First-principles data

monoclinic InGaZnO4 (IGZO) in P2/m, Ir_Ga center, Ga and Zn ordered in rows, charge 0, spin 1, about Cs symmetry, nucleus: Ir with 5 O at 2.02 to 2.10 Å, part of the defect and with the most spin
functional: DD-PBE0 on HSE06 geometries
remark: transition-metal guests' couplings missed their lab check; much of the isotropic part may be the PAW potential's error; the PAW potential made test molecules' isotropic parts too large; the orbital term is left out, and may be large; the isotropic part lacks core polarization
isotropic ¹⁹³Ir hyperfine coupling a: -65.2 MHz